Formula  Symmetry  Case  Theory  Result
Tl3GaAlSb5  Imm2  -1.6% biaxial strain in the (010) plane  PBEsol  electronic density of states near the Fermi level (within about 0.2 eV) 0.066 states/eV per atom; E_strain 3.909 meV/atom; avg. in-plane stress (+ = tension) -1.190 GPa
tetragonal Co3RhTi4  P4/mmm, #123  -  WC  electronic density of states near the Fermi level (within about 0.2 eV) 1.165 states/eV per atom; DOS spin polarization near EF 16.03 %; highest spin moment of any atom 0.931 Bohr magnetons
orthorhombic SnGa4Sb2Te  Fmm2, #42  (001)-plane biaxial strain: +2.4%, cell clamped out of plane  PBEsol  calculated VBM–CBM gap 0.00 eV
rhombohedral Cd4PbTe5  R3m, #160  -  r2SCAN  calculated lowest direct band-gap energy E_dir 1.288 eV
orthorhombic BeSiSb2  Aem2, #39  -  r2SCAN  calculated VBM–CBM gap 0.33 eV
tetragonal ReTa4  I4/m, #87  -  PBEsol  heat of formation -0.19 eV per atom
Hf2TiV2Se10  P-3m1  -  HISS  highest spin moment of any atom 1.937 Bohr magnetons
monoclinic Sn3C4  C2/m, #12  -  r2SCAN  cell volume per atom 14.8 Å³ per atom